Q: What does DFT-r2SCAN give for a C dangling bond (backed by three Si) with added SH near the interface of SiO2 on the polar faces of 4H-SiC (in the 4H-SiC, 0.9 Å away from interface 2 with SiO₂, C face (0001̄)) (remark: one site in one model; a lower structure may be missing; the same calculation in HSE06 missed its lab check)?
A: The transition level above valence band of 4H-SiC (+1/0) is 0.12 eV.